Computed values

When orthorhombic ZnMnS2 [Pmc2_1] is calculated with HSE06 hybrid DFT, the ΔEf is -1.08 eV atom⁻¹.